Computed values

We ran HSE06 on interstitial Co in diamond-cubic Ge (space group Fd-3m) (at the measured lattice, charge +1, spin 1, about Td symmetry, nucleus: Ge with 4 Ge at 2.45 Å, 4.69 Å from the atom with the most spin, mean of 12 alike) (remark: the isotropic part lacks core polarization) and found that its isotropic ⁷³Ge hyperfine coupling a is -1.86 MHz and its axial ⁷³Ge hyperfine coupling b (A∥ = a + 2b) is -0.16 MHz.
We ran DD-PBE0 on HSE06 geometries on Si-site Cd (CdSi) in zinc-blende Si0.5Ge0.5 (an ordered alloy, charge -1, spin 1/2, about Cs symmetry, nucleus: Ge with 3 Si at 2.36 to 2.39 Å and 1 Cd at 2.52 Å, 4.14 Å from the atom with the most spin, mean of 2 alike) (remark: sensitive to the k-mesh; the isotropic part lacks core polarization) and found that its isotropic ⁷³Ge hyperfine coupling a is -3.16 MHz and its axial ⁷³Ge hyperfine coupling b (A∥ = a + 2b) is -1.99 MHz.